Q: What does DFT-HSE06 give for S on O's site in alpha-SnO [P4/nmm]?
A: The shortest S–Sn separation, defect charge 0 is 2.49 Å and the S dopant offset from the lattice site at q = 0 is 0.41 Å.